crystal & system & method & remark & result \\
\hline
a free-standing (110) film of 8 cation layers cut from monoclinic (P21/c) HfO2 & with 1 × (O replaced by 2 Cl) on each face per 38 Å² cell & r²SCAN+rVV10 & not checked against measurements & surface energy (mean of both faces, relative to the crystal and free HCl and H2O at 0 K) 0.88 J/m²; energy relative to the bulk monoclinic (P21/c) phase and free HCl and H2O at 0 K 259.2 meV per cation; energy change from the bare film (per O replaced by 2 Cl, taking up HCl and giving off H2O, negative if favorable) -2.419 eV; magnitude of the difference between its faces' vacuum levels 0.00 eV; change in ionisation energy from the bare film (from the bulk band edge, mean of both faces) 2.67 eV \\
freestanding (100)-oriented antipolar Pbca Hf$_{0.5}$Zr$_{0.5}$O$_2$ thin film with a thickness of 6 cation layers & indexed on a 10.0 × 5.2 × 5.1 Å cell, Hf and Zr in alternate planes, with 1 H2O taken up on each face per 27 Å² cell & HSE06 on r²SCAN+rVV10 geometries & the same calculation in r2SCAN+rVV10 missed its lab check & surface energy (mean of both faces, relative to the crystal and free H2O at 0 K) 0.80 J/m²; energy change from the bare film (per H2O taken up, negative if favorable) -1.732 eV \\
slab model of the orthorhombic Pca21 ZrO$_2$ (011) surface (free-standing, 12 cation layers) & polar axis c, with 1 × (F⁻ added on the positive face and O replaced by F on the negative face) per 38 Å² cell & one-shot HSE06 on r²SCAN+rVV10 orbitals and geometries & not checked against measurements & surface energy (mean of both faces, relative to the crystal and free HF and H2O at 0 K) 0.82 J/m²; energy relative to the bulk monoclinic (P21/c) phase and free HF and H2O at 0 K 224.3 meV per cation; energy of the crystal that it was cut from relative to the bulk monoclinic (P21/c) phase 62.4 meV per cation \\
free-standing rutile (P42/mnm) TiO$_2$(110) slab with 4 cation layers & 2×1 cell, with 2 × (O replaced by NH) on each face per 38 Å² cell & HSE06 on r²SCAN+rVV10 geometries & not checked against measurements & surface energy (mean of both faces, relative to the crystal and free NH3 and H2O at 0 K) 1.31 J/m²; energy change from the bare film (per O replaced by NH, taking up NH3 and giving off H2O, negative if favorable) 0.991 eV \\